Simulation summary

crystal; space group; functional; result
YTlBr₄; #12; r2SCAN+rVV10; "b-axis electron effective mass 0.43 mₑ; electron m* (∥ a) 1.2 mₑ"
Ba₂CmMoO₆; #2; r2SCAN+U; "effective electron mass at 3° to the [110] direction 0.62 mₑ; electron effective mass m_e* at 16° from the (001) normal 1.6 mₑ; effective electron mass at 17° to the [11̄0] direction 1.9 mₑ"
SrAsS3; P21/c; r2SCAN+rVV10; "effective mass of conduction electrons along a direction inclined 23° to the reciprocal lattice vector a* 0.80 mₑ; b-axis electron effective mass 3.4 mₑ; effective electron mass at 3° to the [101̄] direction 8.4 mₑ"
NbRb₂SCl₅; #107; r2SCAN+rVV10; electron effective mass in the ab plane 1.4 mₑ
ScAgBaSeS₂; #63; DFT (r2SCAN); "electron m* (∥ a) 0.51 mₑ; electron mass parallel to the c-axis 2.0 mₑ; b-axis electron effective mass 2.4 mₑ"
C8H13NO7; P-1; r2SCAN+rVV10; "effective electron mass at 4° to the [110] direction 6.2 mₑ; effective electron mass at 15° to the [11̄0] direction 9.7 mₑ"
NaBrO4·H2O; C2/c; DFT (r2SCAN); "b-axis electron effective mass 0.74 mₑ; electron effective mass along a direction 7° from [001] 0.91 mₑ; effective mass of conduction electrons along a direction inclined 7° to the reciprocal lattice vector a* 1.0 mₑ"
InTlO₂; #166; DFT (r2SCAN); "electron effective mass in the ab plane 0.25 mₑ; electron mass parallel to the c-axis 0.33 mₑ"
CuP₃O₉; #19; DFT (r2SCAN); "electron mass parallel to the c-axis 5.0 mₑ; electron m* (∥ a) 6.7 mₑ; b-axis electron effective mass 9.3 mₑ"
ReLi₃H₈; #121; DFT (r2SCAN); "electron effective mass in the ab plane 1.3 mₑ; electron mass parallel to the c-axis 0.94 mₑ"
lithium tartrate; #14; r2SCAN+rVV10; "electron m* (∥ a) 2.3 mₑ; electron mass parallel to the c-axis 13 mₑ; b-axis electron effective mass 16 mₑ"
YKGeS₄; #4; r2SCAN+rVV10; "b-axis electron effective mass 0.57 mₑ; conduction-band effective mass at 2° from the a axis 2.7 mₑ; electron effective mass m_e* at 2° from the (001) normal 46 mₑ"
HfBeSr₂S₅; #36; DFT (r2SCAN); "electron m* (∥ a) 0.23 mₑ; electron mass parallel to the c-axis 0.91 mₑ; b-axis electron effective mass 2.8 mₑ"
BaGeF6; R-3m; DFT (r2SCAN); "electron effective mass in the ab plane 0.60 mₑ; electron mass parallel to the c-axis 0.65 mₑ"
Cs₅Br₂Cl₃; #12; r2SCAN+rVV10; "b-axis electron effective mass 0.40 mₑ; electron effective mass m_e* at 9° from the (001) normal 0.43 mₑ; conduction-band effective mass at 9° from the a axis 0.47 mₑ"
MoW₃Se₂S₆; #187; r2SCAN+rVV10; electron effective mass in the ab plane 0.45 mₑ